First-principles data

Calculations on a Lu(Hf)-In(Hf) pair in monoclinic HfO₂ in P2₁/c, #14 (charge -1, spin 1/2, about C1 symmetry, nucleus: O with 2 Hf at 2.01 to 2.13 Å and 1 In at 2.11 Å, 2.85 Å from the atom with the most spin) with DD-PBE0 on HSE06 geometries (remark: this charge is never the stable one) yield an a_iso(¹⁷O) of -6.11 MHz, an anisotropic ¹⁷O hyperfine coupling constant b (A∥ = a + 2b) of -5.87 MHz, a ¹⁷O NQCC of -2.34 MHz and a spin density integrated over the atom's Voronoi cell of 0.032 electrons.